DFT results

HSE gives a boron-for-silicon substitution complexed with a boron-for-carbon substitution in 3C-SiC (F-43m, #216) (lowest formation energy configuration for each q) (remark: it may have changed its form; not checked against measurements) a change in formation energy at -1% strain under uniaxial stress along [110] in the most favourable orientation (charge +1, Fermi level at the valence band top) of 7 meV.
HSE gives a substitutional silver dopant in diamond cubic Si (Fd-3m, #227) (lowest formation energy configuration for each q) (remark: it may have changed its form; a charge isn't stable at this strain) a change in formation energy at -1% strain under uniaxial stress along [110] in the most favourable orientation (charge -2, Fermi level at the valence band top) of -199 meV.